Computed values

| Crystal | Functional | Remark | Adatom adsorption energy, E_ads = E(slab+atom) − E(slab) − E(atom) [eV] |
|---|---|---|---|
| single Cu adatom on Cu(100) with 1/4 ML of adsorbed S | PBEsol | the same calculation in r2SCAN+rVV10 missed its lab check on metal adatoms; the added element's arrangement is assumed | -3.442 |